Compound, Space group, Case, Method, Result
monoclinic OsCuTlCl6, "C2, no. 5", -, r2SCAN+rVV10 shifted to the HSE06 gap, na(589 nm) 0.78; RI at 589 nm (along b) 1.50; refractive index along the c axis at 589 nm 2.00
orthorhombic Co6GeB2, "Immm, no. 71", -, r2SCAN meta-GGA, Co-3d N(EF) per eV per Co atom 0.88; Ge-4s N(EF) per eV per Ge atom 0.026; Ge-4p N(EF) per eV per Ge atom 0.20; B-2p N(EF) per eV per B atom 0.18
orthorhombic GaMg2Ge, "Amm2, no. 38", -, r2SCAN meta-GGA, product of resistivity and electron mean free path along the least favourable axis 31.0 ×10⁻¹⁶ Ω m²
Mg2Co2Sn, P4/mbm, 119Sn Mössbauer spectrum, r2SCAN meta-GGA, Sn Mössbauer shift δ (w.r.t. CaSnO3 or SnO2) 1.76 mm/s; Sn quadrupole splitting -1.63 mm/s; EFG Vzz (Sn) 19.6 ×10²¹ V/m²; electric field gradient asymmetry η at the tin nucleus 0.00
monoclinic Au2Ca8N3, "C2/m, no. 12", -, r2SCAN meta-GGA, ħω_p 2.18 eV; root-mean-square Fermi velocity 3.88 ×10⁵ m/s; ρλ 43.0 ×10⁻¹⁶ Ω m²; smallest intraband plasma frequency 0.93 eV; largest principal plasma frequency 2.64 eV; resistivity–mean free path product along the best axis 29.3 ×10⁻¹⁶ Ω m²
TlAgHgF6, P42nm, -, r2SCAN meta-GGA, mean atoms-in-molecules (AIM) charge on Tl 1.93 e; mean atoms-in-molecules (AIM) charge on Ag 0.85 e; mean atoms-in-molecules (AIM) charge on Hg 1.37 e; mean atoms-in-molecules (AIM) charge on F -0.69 e
monoclinic K3PuO4(OH)2·2H2O, "P21/c, no. 14", -, r2SCAN meta-GGA, elastic constant C46 -2.0 GPa
tetragonal In11PtLa3, "P4/mmm, no. 123", -, r2SCAN meta-GGA, density of states at the Fermi level 0.43 per eV per atom